DFT results

PET-OMat-S (machine-learned potential) predicts that Li2MgN2Zn (R3m, #160) has a volume per atom of 10.2 A^3/atom. SevenNet-l3i5+D3(BJ) (machine-learned potential) predicts that BaCa3O4 (P4/mmm) has a ΔEf of -2.84 eV/atom. GGA-PBEsol predicts that CaCdCu4O6 (Pmm2, #25) (+1.5% biaxial strain in the (100) plane) has a density of states N(E) averaged over approximately EF ± 0.4 eV of 0.292 states/eV per atom, a strain energy Es of 1.655 meV/atom and an average in-plane normal stress (+ tensile, − compressive) of 1.511 GPa. r²SCAN predicts that PtRh4 (I4/m, #87) (on the lattice of Rh4Ni) has an average nearest-neighbor distance of 2.630 Å and an average Pt-site bond length (12 nearest neighbors) of 2.653 Å. HSE predicts that K2S4SnTh (P2/m, #10) (on the lattice of Rb2ThSnS4) (remark: without LO-TO splitting) has a highest Γ-point phonon frequency of 283 cm⁻¹. r²SCAN predicts that Cu2NiSc3 (Cmmm, #65) has a distance from Ni to its farthest first-shell neighbor of 2.781 Å. AM05 gives Al2Fe3Ga (P4/mmm, #123) (-3.6% biaxial strain in the (001) plane) a net spin moment of 0.35 Bohr magnetons per atom. r²SCAN gives BaCaZnTe3 (Cmcm) (+2.25% shear strain between [001] and [100]) an average nearest-neighbor distance of 2.891 Å, a distance from zinc to the closest atom in its first coordination shell of 2.639 Å and a distance from Zn to its farthest first-shell neighbor of 2.772 Å.